First-principles data

CaS2 [I4/mcm]
functional: AK13
me*: 0.73 m_e

Al2MnV [F-43m]
functional: optB86b-vdW
remark: doubtful: the gap is so narrow that the bands may be inverted
me*: 0.91 m_e

VLi5O5 [C2/m]
functional: rev-vdW-DF2
remark: doubtful
me*: 1.25 m_e

LuScSi2O7 [C2]
functional: LDA
me*: 1.96 m_e

Al6Ru3TiHf2 [Imm2]
functional: PBEsol
remark: doubtful: the gap is so narrow that the bands may be inverted
me*: 0.33 m_e

CaCdZn3Se5 [Imm2]
functional: r²SCAN
me*: 0.15 m_e

Li5HBr3F [Cm]
functional: HSE06
remark: doubtful
me*: 1.14 m_e

Ba2Y2Ag2S2TeSe3 [Cm]
functional: r²SCAN
me*: 0.57 m_e

Cs3SO4Br [P-43m]
functional: MS2
me*: 0.50 m_e

Ag3Co3SeS5 [Cm]
functional: r²SCAN
me*: 0.41 m_e

ZrHf2Se4S2 [Cm]
functional: vdW-DF2
me*: 0.60 m_e

In3Al2P2As3 [R3m]
functional: r²SCAN
me*: 0.09 m_e

GaYOSe2 [P4/nmm]
functional: TPSS
me*: 0.83 m_e

In4P2AsSb [P-42m]
functional: TASK
me*: 0.06 m_e

AgRb2CsF4 [Imm2]
functional: PBEsol
me*: 0.63 m_e

Rb2HfCl6 [P-3m1]
functional: r2SCAN-L
remark: doubtful
me*: 1.96 m_e

Ca2RbO6At [R-3]
functional: r²SCAN
me*: 0.76 m_e

KClF2 [P63/mmc]
functional: LDA
me*: 1.25 m_e

TiAg2CdS4 [I-4]
functional: r2SCAN+D3(BJ)-ATM
me*: 0.79 m_e

Y2BaO4 [Fd-3m]
functional: HSE06
me*: 0.46 m_e

CrRbKH5 [Pmmm]
functional: r2SCAN+rVV10
remark: not the ground state; doubtful
me*: 0.76 m_e

Ba3SiO5 [P-43m]
functional: r²SCAN
me*: 0.43 m_e

Ga2Ca2S5 [P-3m1]
functional: rVV10
me*: 0.18 m_e

Mg2PbH6 [P4/mmm]
functional: LAK
me*: 0.42 m_e

Y4S3O4 [Amm2]
functional: r²SCAN
me*: 0.37 m_e

Al2Au2Se3S [Pm]
functional: r2SCAN+rVV10+SOC
me*: 0.41 m_e

RbBa2TaO5 [Immm]
functional: r²SCAN
remark: doubtful: two programs disagree under PBEsol
me*: 1.30 m_e

LiEuSF [P4/nmm]
functional: HSE12s
me*: 0.54 m_e

Zn2CdSSe2 [Cm]
functional: MGGAC
me*: 0.18 m_e

IrLiNa2Br6 [P-3m1]
functional: HSE06
me*: 0.90 m_e

TlAgCs2Cl2F4 [I4/mmm]
functional: LDA
me*: 0.55 m_e

TlAl3P4 [P3m1]
functional: SG4
me*: 0.37 m_e